According to HSE06-D3(BJ)//r2SCAN+rVV10, the reaction Zr(PEt3)2* + 4 F* → Zr vacancy + ZrF4(PEt3)2(g) at a top Zr atom (originally bonded to 6 F; already out on the surface, 6.4 Å from its lattice site) on F-terminated m-ZrO2(-111) (18.0 F nm⁻²) (in a rebuilt form of the surface, 1.33 nm² cell) (remark: not checked against measurements; crowded by its periodic images; the surface has many rebuilt forms, and lower ones may exist; the surface is metastable, as it has a lower form) has an energy to desorb the etch product of 4.38 eV. At the PBEsol ΔSCF on r2SCAN+rVV10 geometries level, a Nb atom (bonded to 5 Cl, and to O of the surface) of intact adsorbed NbCl5 on α-cristobalite SiO2(101) slab terminated by 2.4 Me3SiO and 2.4 OH groups per nm² of surface (coverage 0.61 per nm²) (remark: not checked against measurements; one of several forms of this termination; less sure, as electrons probably drifted into a level that the hole pulls down; less sure for a transition metal in a compound) shows a Nb 3d5/2 chemical shift referenced to the niobium atom bonded to 5 Cl in the free NbCl5 molecule of -1.79 eV. At the rev-vdW-DF2 level, NH2NH adsorbed on Ru(10-15) precovered with 1.2 chd per nm² (1.69 nm² cell, chd: 1,3-cyclohexadiene) shows a net Bader charge of the adsorbate of -0.30 e, a work function shift upon adsorption of -0.41 eV and a highest harmonic wavenumber of the adsorbate of 3358 cm-1. At the RPBE on rescaled r2SCAN geometries level, interstitial B in Ru2Al3 (I4/mmm) (under 1 bar each of B2H6 and H2, if no compound forms) (remark: not checked against measurements; beyond the dilute limit, so only a formal value) shows a log₁₀ c_eq (dissolved B atoms per host atom, T = 400 °C) of -1.9 and a log₁₀ c_eq (dissolved B atoms per host atom, T = 800 °C) of 0.6. According to hybrid DFT (HSE06), a Be_C-Al_C pair in cubic diamond (C) (charge +1, spin 1, about C3v symmetry) (remark: such values missed their lab check; not corrected for spin contamination) has a D_SS of 1609 MHz and an unsigned ZFS E value (electron spin dipolar term only) of 0.00 MHz. According to rev-vdW-DF2, Al(C2H5)2Cl* on Al/Cu-terminated η2-CuAl(001), Miller indices in the b < c < a setting (remark: this method missed its lab check on binding energies) has a harmonic Gibbs free energy of adsorption at 10 Pa and 200 °C of -0.41 eV, a harmonic Gibbs free energy of adsorption at 10 Pa and 300 °C of -0.13 eV and a harmonic Gibbs free energy of adsorption at 10 Pa and 400 °C of 0.14 eV. According to hybrid DFT (HSE06), Ni on Ti's site in rutile TiO2 (P42/mnm) (charge +2, spin 1, about Cs symmetry, nucleus: O with 3 Ti at 1.88 to 2.13 Å, 2.74 Å from the atom with the most spin) (remark: a lower, rearranged state exists; the ground state is unsure) has a p-projected spin magnetization within the atom's PAW sphere of 0.045 electrons. According to LAK on r2SCAN geometries, an In atom (with a share of the trapped electrons; neighbours O at 2.01, 2.15, 2.17 and 2.36 Å; nearest metal Ga at 2.63 Å; 1.63 Å from the defect) at an O vacancy with one H 4.0 Å away (charge -1; as H on metal; the missing O was bonded to 2 In and 2 Zn; the metals nearest to the vacant site are Ga at 1.6 Å, In at 1.6 Å, Zn at 2.1 Å, Ga at 3.2 Å and Zn at 3.4 Å) in amorphous In-Ga-Zn-O (In:Ga:Zn = 3:1:1) (remark: such values missed their lab check, which had only other elements; a learned potential made the glass; it may ionize in a larger cell; metals trap two of the electrons, and in HSE06 such forms are almost never as stable as charge +1) has a quadrupole coupling constant C_Q of ¹¹⁵In of 209 MHz and an EFG tensor asymmetry of 0.62.